Simulation summary

We ran r²SCAN+rVV10 on La2SiTe in R-3m and found that its electronic density of states N(EF) with SO coupling is 0.11 per eV per atom.

We ran r2SCAN meta-GGA on Fe3CuSb8 in P2/m and found that its electronic density of states N(EF) with SO coupling is 0.36 per eV per atom.

We ran r²SCAN+rVV10 on Tl3Sr2CeSe6 in C2/m and found that its electronic density of states N(EF) with SO coupling is 0.58 per eV per atom.

We ran r2SCAN meta-GGA on Ca2MnPt7P3 in I-4m2 and found that its electronic density of states N(EF) with SO coupling is 0.31 per eV per atom and its SOC-corrected cohesive energy is 5.06 eV per atom.

We ran r2SCAN meta-GGA on Ba2In2Sn5 in P4/mmm and found that its electronic density of states N(EF) with SO coupling is 0.52 per eV per atom.

We ran r2SCAN meta-GGA on Ba8Au2P in C2/m and found that its electronic density of states N(EF) with SO coupling is 0.74 per eV per atom.

When Hf4CoN2 in Cmcm is calculated with r2SCAN meta-GGA, the electronic density of states N(EF) with SO coupling is 0.38 per eV per atom and the SOC-corrected cohesive energy is 6.74 eV per atom.

We ran r2SCAN meta-GGA on Y5Sn11 in Immm and found that its electronic density of states N(EF) with SO coupling is 0.41 per eV per atom.